Simulation summary

HISS gives a (001) film of CaO2 (about 14 Å thick, with Mg for the outermost Ca) an electron affinity of 2.11 eV.
TM gives a (100)-oriented surface of niobium molybdenum nitride NbMoN [P4/nmm] (7.7 Å thick film) a density of states within about 0.2 eV of the Fermi level of 0.679 states/eV per atom.
PET-OMat-S+D3(BJ) (machine-learned potential) gives a neutral Cd vacancy (V_{Cd}) (site 1 of 3) in ordered CdS0.6Se0.4 [C2] (30-atom supercell, referenced to the pure elements) a defect formation energy of 3.33 eV.
GGA-PBEsol gives a (10-10)-oriented surface of magnesium cadmium selenide MgCd2Se3 [P-3m1] (13.7 Å thick film) a surface energy of 0.63 J/m².